First-principles data

Task: estimate the PBEsol result for the (11-20) facet of Cu2SeBr (R3m) (t_film = 3.9 Å).
Answer: work function 5.45 eV

Task: estimate the rev-vdW-DF2 result for the (010) facet of WMo (Cmmm) (t_film = 4.4 Å).
Answer: work function 4.68 eV

Q: What does PBEsol give for a (111) film of Mg3Sc (about 8 Å thick, with aluminum in place of the outermost magnesium)?
A: The work function is 3.97 eV.

Q: What does revPBE give for the (110) facet of MgAgAs-type YAuPb (t_film = 7.1 Å)?
A: The work function is 3.88 eV.